First-principles data

[dielectric-dependent r2SCAN hybrid on r2SCAN geometries] InP (space group F-43m), C_In at the P core of the 30° Shockley partial dislocation, Burgers vector 1/6⟨112⟩, line along ⟨110⟩, glide plane (111), core structure: glide set, with its core atoms paired along the line, one defect per 16.7 Å of line (remark: the same calculation in r2SCAN missed its lab check in Si): segregation energy from the bulk (charge state +1) to the dislocation core (charge state 0), Fermi level at mid-gap, sign chosen so that positive means attraction = 1.09 eV
[HSE06 on r2SCAN geometries] Si (space group Fd-3m), interstitial oxygen atom at a 90° Shockley partial dislocation, Burgers vector 1/6⟨112⟩, line along ⟨110⟩, glide plane (111), core structure: glide set, with the double-period reconstruction, one defect per 15.4 Å of line (remark: the same calculation in r2SCAN missed its lab check; may be wrong, to judge by measurements): dislocation binding energy of the defect with charge 0, positive if attractive = 1.07 eV
[DFT-PBEsol] Ir (space group Fm-3m), interstitial B at the dislocation whose line lies at 60° to its 1/2⟨110⟩ Burgers vector, b = 1/2⟨110⟩, line direction ⟨110⟩, slip plane (111), defect spacing of 8.1 Å along the line (remark: the same calculation in r2SCAN missed its lab check in other metals): E_b to the dislocation, positive if attractive = 1.26 eV
[DFT (r2SCAN)] GaN (space group P63mc), Sn_Ga at an a-type edge threading dislocation, Burgers vector 1/3⟨11-20⟩, line along [0001], glide plane (1-100), core structure: 5/7 ring, one defect per 10.4 Å of line (remark: this method missed its lab check in Si): dislocation binding energy of the defect with charge +1, positive if attractive = 0.60 eV
[RPBE on PBEsol geometries] W (space group Im-3m), S on W's site at the 1/2⟨111⟩ edge dislocation, Burgers vector 1/2⟨111⟩, line along ⟨112⟩, glide plane (110), one defect per 7.7 Å of line (remark: the same calculation in r2SCAN missed its lab check): E_b to the dislocation, positive if attractive = 2.13 eV
[DFT (r2SCAN)] SiC (space group P63mc), Si vacancy at the C core of the Frank partial of vacancy type, 4H polytype, Burgers vector 1/4[0001], line along ⟨11-20⟩, fault plane (0001), lowest core structure found, one defect per 12.3 Å of line (remark: this method missed its lab check in Si; a neighbour fills the vacancy at the core or in the bulk): E_b to the dislocation (E_b > 0 attractive), E_F − E_VBM = 0.57 eV = 3.08 eV, E_b to the dislocation (E_b > 0 attractive), E_F − E_VBM = 1.74 eV = 3.92 eV
[RPBE on PBEsol geometries] Ru (space group P63/mmc), substitutional P on the Ru site at a prismatic ⟨a⟩ edge dislocation, dislocation with 1/3⟨11-20⟩ Burgers vector on the (1-100) slip plane, line sense along [0001], supercell length 8.5 Å per defect along the line (remark: the same calculation in r2SCAN missed its lab check in other metals): E_b to the dislocation, positive if attractive = 2.14 eV
[DFT-PBEsol] Cu (space group Fm-3m), Cu vacancy at the 60° 1/2⟨110⟩ dislocation, b = 1/2⟨110⟩, line direction ⟨110⟩, slip plane (111), defect spacing of 7.6 Å along the line (remark: the same calculation in r2SCAN missed its lab check): E_b to the dislocation, positive if attractive = 0.34 eV